DFT results

XeF₂ on Si₀.₅Ge₀.₅(100)-(2×1):H, one H on every dimer atom (molecular adsorption, coverage 0.82 nm⁻²) was studied in r2SCAN+rVV10 (remark: one random arrangement of the alloy; at best metastable, as a reacted form is lower in r2SCAN+rVV10), where its shortest nonbonded F···Ge distance between adsorbate F and surface Ge equals 3.06 Å and its largest Xe-F bond length change upon adsorption equals 0.024 Å.